DFT results

| Formula | System | Theory | Remark | Result |
|---|---|---|---|---|
| amorphous oxide with a metal composition of In:Ga:Zn = 3:1:2 | O atom (bonded to 2 In and 1 Zn; 1.67 Å from the defect) at interstitial H (charge +1; as a hydroxyl; nearest metals Zn at 2.3 Å, Zn at 2.3 Å, In at 2.6 Å, In at 2.9 Å and In at 3.0 Å) | r2SCAN | such values missed their lab check; a learned potential made the glass | electric quadrupole coupling constant C_Q of the O-17 nucleus 4.47 MHz; quadrupole asymmetry parameter η 0.19 |
| SiMe3Cl adsorbed on W(110), with half a layer of O in threefold hollows (2×1) | undissociated, 0.88 molecules/nm² | r2SCAN+rVV10 | at best metastable, as a reacted form is lower in r2SCAN+rVV10 | closest bonding distance of adsorbate Cl to surface W 2.90 angstrom; largest change in Si–Cl bond distance upon adsorption 0.058 angstrom; largest change in Si–C bond distance upon adsorption -0.010 angstrom |